Calculations on Lu3HfPt4Sn4 (P-43m, no. 215) with r2SCAN yield a net spin moment of 0.00 μ_B/atom.